Crystal	Case	Theory	Calculated band gap [eV]
YScSb2	(001) film, about 8 Å thick ({110} on the underlying cubic axes), with As for the outermost Sb	PBEsol+SOC	0.00